r²SCAN gives LaMgN3 [P-1] a plasma frequency of 2.56 eV, a rms Fermi velocity of 4.27 ×10⁵ m/s, a resistivity times mean free path of 34.2 ×10⁻¹⁶ Ω m², a lowest plasma frequency of 0.66 eV, a highest plasma frequency of 4.29 eV and a resistivity times mean free path along best axis of 12.6 ×10⁻¹⁶ Ω m².
r2SCAN+rVV10 predicts that C28H30O2S2 [P-1] has a formation energy of -0.1 eV/atom.
r²SCAN predicts that BaYAu2 [P4/mmm] has a nearest neighbours (Au–Au) of 3.04 Å, a nearest neighbours (Y–Au) of 3.05 Å and a nearest neighbours (Ba–Au) of 3.53 Å.
r²SCAN predicts that hexagonal GaHf3N2 [P63/mmc] has an elastic constant (C11) of 379 GPa, an elastic constant (C12) of 102 GPa, an elastic constant (C13) of 125 GPa, an elastic constant (C33) of 317 GPa and an elastic constant (C44) of 138 GPa.
r²SCAN predicts that ZnPdF4 [I-4] (remark: elastically unstable) has an elastic constant (C16) of 20.9 GPa.
r²SCAN predicts that triclinic Li4O5W [P-1] has a field gradient Vzz (W) of -21.3 ×10²¹ V/m² and a field gradient's asymmetry (W) of 0.46.
r²SCAN gives rhombohedral AuPt [R-3m] a states at Fermi level with spin-orbit coupling of 0.51 per eV per atom.
r2SCAN+U gives rhombohedral NiO13Te6 [R-3] a hole mass (in the ab plane) of 4.2 m_e and a hole mass (along c) of 6.4 m_e.
r2SCAN+U predicts that trigonal MnO9Sr3Ti2 [P-3m1] has a shear modulus of 124 GPa, a Young's modulus of 305 GPa, a Poisson ratio of 0.23, a density of 5.32 g/cm³, a hydrostatic bulk modulus of 188 GPa and a universal anisotropy index of 0.00.
r²SCAN predicts that tetragonal InRh2Ta [P4/mmm] has an interband ε2 (0.5 eV) of 35, an interband ε2 (0.75 eV) of 32, an interband ε2 (1 eV) of 27, an interband ε2 (1.25 eV) of 28, an interband ε2 (1.5 eV) of 30 and an interband ε2 (2 eV) of 20.
r2SCAN+rVV10 gives Rb5PdAuO2 [P4/mmm] a wavelength (dip in reflectance) of 580 nm and a reflectance (dip in reflectance) of 7 %.
r²SCAN gives rhombohedral CoFe6Ni2Y3 [R-3m] an electrons per atom (filled shells, Y 4d) of 2.4, a band centre from the Fermi level (filled shells, Y 4d) of -2.23 eV, an electrons per atom (filled shells, Fe 3d) of 6.7, a band centre from the Fermi level (filled shells, Fe 3d) of -2.67 eV, an electrons per atom (filled shells, Co 3d) of 7.8 and a band centre from the Fermi level (filled shells, Co 3d) of -2.31 eV.